r²SCAN run on Si (space group Fd-3m), cleavage through a sheet of Ge on Si sites in the (100) plane, 1.69 Ge per nm² or 1 per 4 primitive cells of the plane, neutral cell, cut between atomic planes 1.36 Å apart finished: rigid-body separation energy E_sep at a crack opening of 0.25 Å = 0.277 J m⁻², rigid-body separation energy E_sep at a crack opening of 0.45 Å = 0.809 J m⁻², rigid-body separation energy E_sep at a crack opening of 0.58 Å = 1.231 J m⁻², rigid-body separation energy E_sep at a crack opening of 0.65 Å = 1.460 J m⁻², rigid-body separation energy E_sep at a crack opening of 0.9 Å = 2.240 J m⁻², rigid-body separation energy E_sep at a crack opening of 1.4 Å = 3.386 J m⁻²
PBEsol run on Co (space group P63/mmc), cleavage through a sheet of Nb on Co sites in the (0001) plane, 4.78 Nb per nm² or 1 per 4 primitive cells of the plane, neutral cell, cut between atomic planes 1.98 Å apart finished: rigid-body separation energy E_sep at a crack opening of 0.25 Å = 0.396 J m⁻², rigid-body separation energy E_sep at a crack opening of 0.45 Å = 1.024 J m⁻², rigid-body separation energy E_sep at a crack opening of 0.56 Å = 1.407 J m⁻², rigid-body separation energy E_sep at a crack opening of 0.65 Å = 1.722 J m⁻², rigid-body separation energy E_sep at a crack opening of 0.9 Å = 2.543 J m⁻², rigid-body separation energy E_sep at a crack opening of 1.4 Å = 3.778 J m⁻²
r²SCAN run on Cu (space group #225), cleavage along a (111) plane doped with Y at Cu sites, Y areal density 4.52 nm⁻², i.e. 1 per 4 in-plane primitive cells, uncharged cell, interlayer spacing 2.06 Å at the cut finished: rigid-body separation energy E_sep at a crack opening of 0.25 Å = 0.119 J m⁻², rigid-body separation energy E_sep at a crack opening of 0.45 Å = 0.306 J m⁻², rigid-body separation energy E_sep at a crack opening of 0.58 Å = 0.442 J m⁻², rigid-body separation energy E_sep at a crack opening of 0.65 Å = 0.515 J m⁻², rigid-body separation energy E_sep at a crack opening of 0.9 Å = 0.768 J m⁻², rigid-body separation energy E_sep at a crack opening of 1.4 Å = 1.193 J m⁻²
r²SCAN run on MgO (space group #225), mode I cleavage on (311), split across an interplanar gap of 0.63 Å, exposing oxygen on one face and magnesium on the opposite face finished: rigid-body separation energy E_sep at a crack opening of 1.4 Å = 4.939 J m⁻², rigid-body separation energy E_sep at a crack opening of 1.9 Å = 6.432 J m⁻², rigid-body separation energy E_sep at a crack opening of 2.6 Å = 7.355 J m⁻², rigid-body separation energy E_sep at a crack opening of 3.6 Å = 7.797 J m⁻²
r²SCAN run on MoSi2 (space group #139), mode I cleavage on (101), C11b phase, cleavage between adjacent Si layers, interlayer spacing 0.98 Å finished: rigid-body separation energy E_sep at a crack opening of 0.15 Å = 0.168 J m⁻², rigid-body separation energy E_sep at a crack opening of 0.3 Å = 0.581 J m⁻², rigid-body separation energy E_sep at a crack opening of 0.45 Å = 1.125 J m⁻², rigid-body separation energy E_sep at a crack opening of 0.56 Å = 1.553 J m⁻², rigid-body separation energy E_sep at a crack opening of 0.6 Å = 1.710 J m⁻², rigid-body separation energy E_sep at a crack opening of 0.8 Å = 2.468 J m⁻²
r²SCAN run on NbC (space group Fm-3m), cleavage on the (111) plane, cut between atomic planes 1.29 Å apart, with C outermost on one side and Nb on the other finished: rigid-body separation energy E_sep at a crack opening of 1.05 Å = 5.400 J m⁻², rigid-body separation energy E_sep at a crack opening of 1.4 Å = 7.107 J m⁻², rigid-body separation energy E_sep at a crack opening of 1.9 Å = 8.571 J m⁻², rigid-body separation energy E_sep at a crack opening of 2.6 Å = 9.408 J m⁻², rigid-body separation energy E_sep at a crack opening of 3.6 Å = 9.736 J m⁻², ideal work of separation (rigid, fully separated) = 9.885 J m⁻²
r²SCAN run on Ru (space group #194), cleavage along a (0001) plane doped with Cu at Ru sites, Cu areal density 3.95 nm⁻², i.e. 1 per 4 in-plane primitive cells, uncharged cell, interlayer spacing 2.13 Å at the cut finished: rigid-body separation energy E_sep at a crack opening of 0.25 Å = 0.438 J m⁻², rigid-body separation energy E_sep at a crack opening of 0.45 Å = 1.095 J m⁻², rigid-body separation energy E_sep at a crack opening of 0.52 Å = 1.340 J m⁻², rigid-body separation energy E_sep at a crack opening of 0.65 Å = 1.793 J m⁻², rigid-body separation energy E_sep at a crack opening of 0.9 Å = 2.605 J m⁻², rigid-body separation energy E_sep at a crack opening of 1.4 Å = 3.822 J m⁻²
r²SCAN run on Al (space group #225), cleavage along a (111) plane doped with Ta at Al sites, Ta areal density 3.63 nm⁻², i.e. 1 per 4 in-plane primitive cells, uncharged cell, interlayer spacing 2.30 Å at the cut finished: rigid-body separation energy E_sep at a crack opening of 2.2 Å = 2.022 J m⁻², ideal work of separation (rigid, fully separated) = 2.249 J m⁻²